{"formula": "FeMnP₂", "sg": "Pmn2₁, #31", "case": "(010)-oriented surface, film thickness 5.2 Å", "xc": "GGA-PBEsol", "⟨d_NN⟩ [Å]": 2.250, "distance between the top and bottom atomic planes of the slab [Å]": 4.428, "shortest nearest-neighbor distance [Å]": 2.229}
{"formula": "ordered W₀.₂₅Mo₀.₇₅", "sg": "Cmmm, #65", "case": "(010)-oriented surface, film thickness 4.5 Å", "xc": "GGA-PBE", "⟨d_NN⟩ [Å]": 2.568, "distance between the top and bottom atomic planes of the slab [Å]": 2.065, "shortest nearest-neighbor distance [Å]": 2.530}
{"formula": "In₂PBr", "sg": "Pmn2₁, #31", "case": "(100)-oriented surface, film thickness 6.2 Å", "xc": "GGA-PBEsol", "⟨d_NN⟩ [Å]": 2.697, "distance between the top and bottom atomic planes of the slab [Å]": 5.443, "shortest nearest-neighbor distance [Å]": 2.651}
{"formula": "Si2N2O", "sg": "Cmc21", "case": "(010) surface, 11.1 Å film", "xc": "GGA-PBE", "⟨d_NN⟩ [Å]": 1.660, "distance between the top and bottom atomic planes of the slab [Å]": 9.768, "shortest nearest-neighbor distance [Å]": 1.612}
{"formula": "NbVO₄", "sg": "I4₁md, #109", "case": "(110)-oriented surface, film thickness 7.0 Å", "xc": "r²SCAN", "⟨d_NN⟩ [Å]": 1.898, "distance between the top and bottom atomic planes of the slab [Å]": 6.694, "shortest nearest-neighbor distance [Å]": 1.849}
{"formula": "2H-ScCuO₂", "case": "(112̄0)-oriented surface, film thickness 4.8 Å", "xc": "GGA-PBEsol", "⟨d_NN⟩ [Å]": 1.871, "distance between the top and bottom atomic planes of the slab [Å]": 3.072, "shortest nearest-neighbor distance [Å]": 1.814}
{"formula": "ordered Ta₀.₂₅Nb₀.₇₅N", "sg": "Imm2, #44", "case": "(100)-oriented surface, film thickness 5.9 Å", "xc": "GGA-PBEsol", "⟨d_NN⟩ [Å]": 2.062, "distance between the top and bottom atomic planes of the slab [Å]": 4.367, "shortest nearest-neighbor distance [Å]": 1.988}
{"formula": "ordered Sn₀.₅Ge₀.₅O₂", "case": "thin film exposing the (010) face, about 7 Å thick, orientation given in the ordered crystal's axes, with selenium in place of the outermost oxygen", "xc": "GGA-PBEsol", "⟨d_NN⟩ [Å]": 2.021, "height difference Δz between the highest and lowest atoms [Å]": 9.127, "distance from a substituted site to the nearest host atom in the film [Å]": 2.352}
{"formula": "MoSiC₂", "sg": "P6₃mc, #186", "case": "(112̄0)-oriented surface, film thickness 6.2 Å", "xc": "GGA-PBEsol", "⟨d_NN⟩ [Å]": 1.870, "distance between the top and bottom atomic planes of the slab [Å]": 4.942, "shortest nearest-neighbor distance [Å]": 1.794}
{"formula": "MnP-type PdGe", "sg": "Pnma, #62", "case": "(010)-oriented surface, film thickness 5.3 Å", "xc": "GGA-PBE", "⟨d_NN⟩ [Å]": 2.494, "distance between the top and bottom atomic planes of the slab [Å]": 3.358, "shortest nearest-neighbor distance [Å]": 2.492}
{"formula": "InCo", "sg": "Pm-3m", "case": "(110) surface, 8.7 Å film", "xc": "GGA-PBEsol", "⟨d_NN⟩ [Å]": 2.619, "distance between the top and bottom atomic planes of the slab [Å]": 6.899, "shortest nearest-neighbor distance [Å]": 2.567}
{"formula": "ordered In₀.₅Ga₀.₅P₀.₅As₀.₅", "sg": "Cm, #8", "case": "(010)-oriented surface, film thickness 6.2 Å", "xc": "GGA-PBE", "⟨d_NN⟩ [Å]": 2.461, "distance between the top and bottom atomic planes of the slab [Å]": 4.831, "shortest nearest-neighbor distance [Å]": 2.350}
{"formula": "BiTlTe₂", "sg": "R3̄m, #166", "case": "(112̄0)-oriented surface, film thickness 9.0 Å", "xc": "GGA-PBEsol", "⟨d_NN⟩ [Å]": 3.011, "distance between the top and bottom atomic planes of the slab [Å]": 6.868, "shortest nearest-neighbor distance [Å]": 2.916}
{"formula": "BN", "sg": "P-6m2", "case": "sheet, 5 layers", "xc": "rev-vdW-DF2", "⟨d_NN⟩ [Å]": 1.450, "height difference Δz between the highest and lowest atoms [Å]": 13.12, "mean layer spacing [Å]": 3.279}
{"formula": "hcp Ru", "sg": "P63/mmc", "case": "(10-10) surface, 7.0 Å film", "xc": "LDA", "⟨d_NN⟩ [Å]": 2.581, "distance between the top and bottom atomic planes of the slab [Å]": 5.153, "shortest nearest-neighbor distance [Å]": 2.580}
{"formula": "YbSi", "case": "(001) film, about 8 Å thick, with Sb for the outermost Si", "xc": "GGA-PBEsol", "⟨d_NN⟩ [Å]": 2.782, "height difference Δz between the highest and lowest atoms [Å]": 6.265, "distance from a substituted site to the nearest host atom in the film [Å]": 2.646}
{"formula": "MoHfCN", "sg": "P3m1, #156", "case": "(112̄0)-oriented surface, film thickness 5.9 Å", "xc": "LDA", "⟨d_NN⟩ [Å]": 2.055, "distance between the top and bottom atomic planes of the slab [Å]": 4.560, "shortest nearest-neighbor distance [Å]": 1.970}
{"formula": "AlCoTi₄N₂", "sg": "P6̄m2, #187", "case": "(112̄0)-oriented surface, film thickness 4.4 Å", "xc": "GGA-PBEsol", "⟨d_NN⟩ [Å]": 2.114, "distance between the top and bottom atomic planes of the slab [Å]": 2.892, "shortest nearest-neighbor distance [Å]": 1.922}
{"formula": "HfZrO4", "sg": "I-4m2", "case": "(100) surface, 6.0 Å film", "xc": "GGA-PBE", "⟨d_NN⟩ [Å]": 1.995, "distance between the top and bottom atomic planes of the slab [Å]": 4.873, "shortest nearest-neighbor distance [Å]": 1.916}
{"formula": "ordered InP₀.₅As₀.₅", "sg": "R3̄m, #166", "case": "(112̄0)-oriented surface, film thickness 7.8 Å", "xc": "r²SCAN", "⟨d_NN⟩ [Å]": 2.632, "distance between the top and bottom atomic planes of the slab [Å]": 6.201, "shortest nearest-neighbor distance [Å]": 2.603}
{"formula": "CaAgNiP2", "sg": "I-4m2", "case": "(100) surface, 4.0 Å film", "xc": "GGA-PBEsol", "⟨d_NN⟩ [Å]": 2.409, "distance between the top and bottom atomic planes of the slab [Å]": 3.517, "shortest nearest-neighbor distance [Å]": 2.237}
{"formula": "NiCoGeSi", "sg": "Pmm2, #25", "case": "(110)-oriented surface, film thickness 4.5 Å", "xc": "GGA-PBE", "⟨d_NN⟩ [Å]": 2.323, "distance between the top and bottom atomic planes of the slab [Å]": 2.394, "shortest nearest-neighbor distance [Å]": 2.237}
{"formula": "zinc-blende InSb", "sg": "F-43m", "case": "(110) surface, 9.4 Å film", "xc": "GGA-PBE", "⟨d_NN⟩ [Å]": 2.856, "distance between the top and bottom atomic planes of the slab [Å]": 7.669, "shortest nearest-neighbor distance [Å]": 2.845}
{"formula": "gray As", "sg": "R-3m", "case": "sheet, 3 layers", "xc": "PBE+D3(BJ)", "⟨d_NN⟩ [Å]": 2.518, "height difference Δz between the highest and lowest atoms [Å]": 8.304, "mean layer spacing [Å]": 3.486}
{"formula": "O3-CoNaO₂", "sg": "R3̄m, #166", "case": "(112̄0)-oriented surface, film thickness 8.8 Å", "xc": "GGA-PBE", "⟨d_NN⟩ [Å]": 2.000, "distance between the top and bottom atomic planes of the slab [Å]": 7.993, "shortest nearest-neighbor distance [Å]": 1.844}
{"formula": "Sc₂CSe", "sg": "R3m, #160", "case": "(112̄0)-oriented surface, film thickness 7.6 Å", "xc": "GGA-PBE", "⟨d_NN⟩ [Å]": 2.206, "distance between the top and bottom atomic planes of the slab [Å]": 6.605, "shortest nearest-neighbor distance [Å]": 1.987}
{"formula": "ordered Ga₀.₂₅Al₀.₇₅Sb", "sg": "R3m, #160", "case": "(112̄0)-oriented surface, film thickness 8.8 Å", "xc": "GGA-PBE", "⟨d_NN⟩ [Å]": 2.683, "distance between the top and bottom atomic planes of the slab [Å]": 7.214, "shortest nearest-neighbor distance [Å]": 2.668}
{"formula": "NiCo₂Fe", "sg": "P4/mmm, #123", "case": "(110)-oriented surface, film thickness 3.5 Å", "xc": "GGA-PBEsol", "⟨d_NN⟩ [Å]": 2.340, "distance between the top and bottom atomic planes of the slab [Å]": 1.917, "shortest nearest-neighbor distance [Å]": 2.284}
{"formula": "thenardite (Na₂SO₄)", "sg": "Fddd, #70", "case": "(010)-oriented surface, film thickness 4.9 Å", "xc": "GGA-PBEsol", "⟨d_NN⟩ [Å]": 1.734, "distance between the top and bottom atomic planes of the slab [Å]": 4.147, "shortest nearest-neighbor distance [Å]": 1.486}
{"formula": "Hg5S4Se", "sg": "I-4m2", "case": "(100) surface, 6.3 Å film", "xc": "GGA-PBEsol", "⟨d_NN⟩ [Å]": 2.505, "distance between the top and bottom atomic planes of the slab [Å]": 4.703, "shortest nearest-neighbor distance [Å]": 2.465}
{"formula": "ordered Ga₀.₄Al₀.₆As₀.₈Sb₀.₂", "sg": "R3m, #160", "case": "(112̄0)-oriented surface, film thickness 4.1 Å", "xc": "GGA-PBEsol", "⟨d_NN⟩ [Å]": 2.424, "distance between the top and bottom atomic planes of the slab [Å]": 2.984, "shortest nearest-neighbor distance [Å]": 2.398}
{"formula": "CdNiSb₄", "sg": "P2₁/c, #14", "case": "(001)-oriented surface, film thickness 9.9 Å", "xc": "GGA-PBE", "⟨d_NN⟩ [Å]": 2.642, "distance between the top and bottom atomic planes of the slab [Å]": 7.651, "shortest nearest-neighbor distance [Å]": 2.541}